Simulation summary

DFT (LDA) run on TiIr7 (Fm-3m) finished: volume = 13.8 Å³/atom
DFT-PBEsol run on CaF6Mn (No. 12) finished: theoretical band gap = 2.40 eV